DFT results

crystal & system & method & remark & difference of the Hf 4f binding energy from that of gaseous HfF4 (the solid's counted from the Fermi level, and the gas's from the vacuum level) [eV] \\
\hline
O-enriched TiN(001)/monoclinic HfO2(010)/TiN(001) heterostructure (O excess of 3.7 nm⁻²) & Hf atom (bonded to 5 O at 1.97 to 2.29 Å and 1 F at 2.10 Å; bonded to the added F; 3.0 Å into the monoclinic HfO2(010) from the electrode's outer plane) at interstitial F (2.6 Å into the monoclinic HfO2(010) from the electrode's outer plane) in a stack & LAK ΔSCF on r2SCAN geometries & atoms' shifts narrowly missed their lab check; one small model of the interface; includes a wider rearrangement of the stack; the oxide's binding energies are probably too high & -8.21 \\